r2SCAN gives SbInO3 (space group R3c) (remark: doubtful) an average volume per atom of 16 Å³ per atom.
PBEsol gives ScAlN2 (space group C2/m) an average volume per atom of 10 Å³ per atom.